Simulation summary

Q: What does r2SCAN-D4//PBE0-D3(BJ) give for the gas-phase reaction MnCp(CO)2(NH3) → MnCp(CO)(NH3) + CO (remark: this method missed its lab check; a ground state's spin is unsure)?
A: The bond dissociation enthalpy at 298 K is 203.9 kJ/mol.

Task: estimate the B2GP-PLYP-D3(BJ)//ωB97X-D3(BJ) result for gaseous SiCl2(NEt2) (name: dichloro(diethylamido)silicon) (remark: not checked against measurements).
Answer: vertical ionization energy 7.52 eV, adiabatic ionization energy 6.45 eV, vertical electron affinity 1.05 eV, adiabatic electron affinity 2.20 eV and anion vertical detachment energy 3.18 eV

Q: What does r2SCAN ΔSCF on r2SCAN+rVV10 geometries give for a Cl atom (bonded to 3 Pt of the surface) of the adsorbed product of the step MoO2Cl2 → MoO2Cl* + Cl* on clean (111) surface of platinum (at a coverage of 0.94/nm²) (remark: its lab check passed, but had no case like this; the program warned about the relaxation's electronic state; the product may have lower forms)?
A: The core-level Cl 2p3/2 binding energy (from the Fermi level, calibrated to one measured line) is 198.39 eV.

Task: estimate the rev-vdW-DF2 result for atomic O adsorbed on H-covered Ru(0001) (1 ML H in fcc sites) (surface coverage 0.99 /nm²) (remark: not checked against measurements; at best metastable, as a reacted form is lower in r2SCAN+rVV10; a bond of the surface opens).
Answer: adsorption energy (negative if bound) -4.15 eV and adsorption energy (against half a free O2 molecule) -1.07 eV

Task: estimate the PBE0-D3(BJ)//ωB97X-D3(BJ) result for gaseous Pd(OH) (name: hydroxopalladium) (remark: not checked against measurements).
Answer: vertical ionization energy 8.93 eV, adiabatic ionization energy 8.85 eV, vertical electron affinity 1.20 eV, adiabatic electron affinity 1.23 eV and anion vertical detachment energy 1.28 eV

Task: estimate the harmonic transition-state theory on r2SCAN+rVV10//rev-vdW-DF2 result for the fragmentation of surface-bound Ir(cyclo[CCHCHCHCH])(cod) into Ir(cod) and cyclo[CCHCHCHCH] adsorbates on iridium (111) (cod: 1,5-cyclooctadiene) (remark: the same calculation in rev-vdW-DF2 missed its lab check on barriers; the saddle has no imaginary mode on a rigid slab).
Answer: log10 of the forward rate constant in s⁻¹ (200 °C) 6.4, log10 of the forward rate constant in s⁻¹ (300 °C) 7.7, log10 of the forward rate constant in s⁻¹ (400 °C) 8.5 and log10 of the backward rate constant in s⁻¹ (300 °C, per site at unit coverages) 11.2

Q: What does PBEsol ΔSCF on r2SCAN+rVV10 geometries give for a surface Al atom (bonded to 5 O, and to O of the adsorbate; 1.9 Å below the adsorbate-free surface's top heavy atom) beside intact adsorbed acetic acid on amorphous Al2O3 with 7.2 OH per nm² (coverage 0.90 per nm²) (remark: one small patch, and a learned potential made the glass; the surface is metastable, as it has a lower form)?
A: The core-level Al 2p3/2 binding-energy shift (relative to the substrate's own line) is 0.67 eV.

Task: estimate the PBE0-D3(BJ)/SMD//B3LYP-D4 result for the aqueous cleavage of the Ge-Si bond of Ge(OSiH3)2(SiH3)-SiH3 (a cluster model of SiGe under its native oxide) by HF (3 additional explicit H₂O, etchant at 1 mol L⁻¹, associative reaction path) (remark: this method missed its lab check; in ωB97M-V/SMD it lies below a neighboring minimum, so is no barrier from that side).
Answer: Gibbs energy of the first transition state relative to the separated reactants (Ge-F forms and 2 H transfers, 25 °C) 42.8 kJ/mol

Q: What does TASK give for an O vacancy near the interface of amorphous Al2O3 on amorphous InGaZnO4 (1.6 Å into the amorphous InGaZnO4 from interface 2, at a site bonded to 2 In + 2 Zn) (remark: one site in one model; shallow levels aren't counted; includes a wider rearrangement of the stack; a lower structure may be missing)?
A: The stable charge with the Fermi level at the VBM of amorphous InGaZnO4 is 2 e and the stable charge with the Fermi level at the CBM of amorphous InGaZnO4 is 0.00 e.

Q: What does PBE0-D3(BJ)/SMD//B3LYP-D4 with 12 explicit outer waters give for the formation of [Cu(CHO2)(H2O)5]⁺ from [Cu(H2O)6]²⁺ and CHO2⁻ with release of H2O in aqueous solution (ligand, in any protonation state: formate) (remark: the same calculation in ωB97M-V/SMD missed its lab check; the method's mean absolute error on like measurements is 2.2 log units)?
A: The log10 of the binding constant at 25 °C is 3.5.

Task: estimate the DFT (PBEsol) result for Pd2SrSi2 in No. 139 (geometry optimized at the r²SCAN level).
Answer: ballistic conductance per area (across the (001) plane) 0.621 ×10¹⁵ S/m², ballistic conductance per area (across the (100) plane) 0.696 ×10¹⁵ S/m², ballistic conductance per area (across the (110) plane) 0.674 ×10¹⁵ S/m², ballistic conductance per area (across the (101) plane) 0.701 ×10¹⁵ S/m² and ballistic conductance per area (across the (111) plane) 0.689 ×10¹⁵ S/m²

Q: What does RPBE at r2SCAN's lattice give for F at an interstitial site adjacent to Al incorporated on the Si sublattice in 4H-SiC (4H polytype, charge 0, Cs symmetry, local vibrational mode: the 2nd highest of 4, mostly of atoms other than the defect's F and Al, in a phonon gap) (remark: its lab check passed, but had no case like this)?
A: The harmonic wavenumber is 702 cm-1.